Computed values

Task: estimate the r2SCAN+rVV10 result for Ti(OiPr)4 adsorbed on bare Ir(111) (undissociated, 0.63 molecules/nm²).
Answer: shortest interfacial O-Ir bond, adsorbate O to substrate Ir 2.18 Å, largest Δr(Ti–O) upon adsorption 0.072 Å, largest Δr(C–O) upon adsorption 0.030 Å and largest Δr(C–H) upon adsorption 0.023 Å